NiAs-type barium oxide, As replacing O, sublattice concentration 1/24 | WC | net magnetic moment of the simulation cell (spin only) 1 μB | maximum spin magnetic moment on a single atom 0.582 μB